DFT results

| crystal | space group | theory | direct absorption edge (α = 1 μm⁻¹) [eV] | calculated energy difference ΔE (absorption onset minus band gap) [eV] | direct absorption edge (α = 10 μm⁻¹) [eV] | direct-transition absorption coefficient α(589 nm) [per μm] | maximum theoretical PV efficiency for a 0.5-micrometer-thick absorber (direct absorption only) [%] |
|---|---|---|---|---|---|---|---|
| KBaYBr6 | P-31c | r2SCAN+rVV10 shifted to the HSE06 gap | 5.64 | 0.15 | 5.70 | 0.00 | 0.0 |
| TiSrLi₂O₄ | P3₁21 | r2SCAN shifted to the HSE06 gap | 6.42 | 0.50 | 6.59 | 0.00 | 0.0 |
| Al₃BC₃ | P6₃/mmc | r2SCAN shifted to the HSE06 gap | 3.92 | 1.30 | 4.49 | 0.00 | 0.5 |
| Mg₂RaS₃ | Immm | r2SCAN shifted to the HSE06 gap | 3.83 | 0.65 | 4.52 | 0.00 | 0.2 |
| La₂SiO₄Se | Pbcm | r2SCAN shifted to the HSE06 gap | 3.86 | 0.11 | 4.01 | 0.00 | 0.1 |
| YGe₂TaO₈ | I4̄m2 | r2SCAN shifted to the HSE06 gap | 5.65 | 0.29 | 5.78 | 0.00 | 0.0 |
| PbLiPO₄ | Pna2₁ | r2SCAN shifted to the HSE06 gap | 5.25 | 0.46 | 5.74 | 0.00 | 0.0 |
| CrNa₂F₄ | P2₁/c | r2SCAN+U shifted to the HSE06 gap | 3.96 | 0.30 | 8.91 | 0.00 | 0.0 |